According to GW (G0W0 from PBEsol), hcp In has a calculated band gap of 0.00 eV. In the lab, In (phase not stated) shows a band gap of 0 eV (a metal, no gap). At the HSEsol level, EuFCl (#129) shows a calculated band gap of 2.47 eV. At the HISS level, Ta₆WIr₅ (#65) shows a calculated band gap of 0.00 eV. According to PBEsol+U, Zn₂Cd₂SeTe₃ (#160) (superlattice with 2/2 periodicity) has a calculated band gap of 0.50 eV.